With r2SCAN, we obtain for a neutral Ag monovacancy in AgLiSe (space group F$\bar{4}$3m) (Ag-rich conditions) an E$_{form}$ of 0.3 eV.
Calculations on MgRaCl$_4$ (space group I4$_1$/a) with r2SCAN+rVV10 yield a ΔE$_f$ of -2.5 eV/atom.